{"compound": "lithium hexafluorotitanate", "space_group": "P42/mnm, tetragonal", "system": "uniaxially strained by -1.5% along [100]", "method": "B3LYP", "calculated direct band gap [eV]": 6.819}